DFT results

Crystal; Symmetry; Case; Method; Remark; Result
intermediate of the gas-phase ligand exchange Ru(C2H5)Cp(CO)2 + AlCl3 → Ru(C2H5)Cl(CO)2 + AlCpCl2; -; S = 0, new bonds formed and old bonds not yet broken; PBE0-D3(BJ)//ωB97X-D3(BJ); not checked against measurements; enthalpy change from the free reactants at 298 K -26.4 kJ/mol
Ta(NH₃)I₂* → Ta(NH₂)I₂* + H* on the N-terminated ε-TaN(101̄1) surface; -; -; RPBE//rev-vdW-DF2; this method puts whole depositions too far uphill; ΔEr (each adsorbed species calculated separately) -1.02 eV
low-density amorphous InGaZnO₄ (4.75 g/cm³); -; "metal with a share of the trapped electrons at an O vacancy holding one H (charge -1; with two electrons trapped on metals)"; LAK ΔSCF on r²SCAN geometries; "not checked against measurements; a learned potential made the glass; some sites may ionize in a larger cell; most sites are probably less stable than at charge +1"; intersite spread in the chemical shift of the Zn 2p photoelectron binding energy (1σ, restricted to the 4 sites where that atom is Zn) 0.54 eV
nickel monosilicide; #62; neutral Si monovacancy, Δμ_Si = 0 relative to the pure element; r2SCAN; not checked against measurements; formation energy E_f 1.7 eV
7 at.% F-doped silica glass (SiOF) modeled as Si₃₆F₈O₆₈; -; reaction Si-O + HF → Si-F + H-O of one molecule with one Si-O bond, IS, molecule beside a single 1.63 Å bond chosen for low ETS, 4 O around the attacked Si and 2 Si around the leaving O, whose other bond lies at 132° to this one; r²SCAN+rVV10; the glass is a bond-switching model; "Si···O separation of the attacked centre and the leaving atom 1.63 Å; Si–F distance (attacked atom to the molecule's F) 3.31 Å; r(F_mol···H_transferred) 0.94 Å; O(leaving)–H(transferred) distance 2.88 Å"
CCl₂⁻ + O dissociation channel of electron attachment to an isolated COCl₂ molecule; -; -; PBE0-D3(BJ)//ωB97X-D3(BJ); not checked against measurements; thermochemical threshold Eth(0 K) 5.56 eV
clean Ru(0001); -; "reaction Ru(cymene)(chd) → C16H21Ru* + H* (by C-H scission; Ru(cymene)(chd) = (1,3-cyclohexadiene)(p-cymene)ruthenium) at a full inhibitor layer of aniline (bound by aniline → C6H6N* + ½ H2; 1.9 per nm²), less one molecule per cell,, 1.57 nm² surface unit cell, gas-phase pressure of 10 Pa"; transition-state theory on optB88-vdW//r²SCAN+rVV10; "not checked against measurements; a higher saddle may lie on the way; crowded by its periodic images; with estimated vibrations"; "Arrhenius parameter Ea for the rate constant from the adsorbed state at 250 °C 0.39 eV; log10[k(250 °C)/s⁻¹] for the adsorbed precursor state reacting 9.3"
clean Co(0001); -; "surface Co atom (bonded to 9 Co, and to Mo of the adsorbate; level with the adsorbate-free surface's top heavy atom) beside reacted Mo(CO)6 (split into C5MoO5 (on Co) and CO (on Co)), adsorbed at a surface density of 1.19 × 10¹⁴ per cm²"; RPBE ΔSCF on r²SCAN+rVV10 geometries; "its lab check passed, but had no case like this; its calibration, in a metal, may not carry over; other products may be lower; about the mean of a spin-split line"; Fermi-referenced Co 2p3/2 XPS binding energy calibrated to a single measured peak 778.20 eV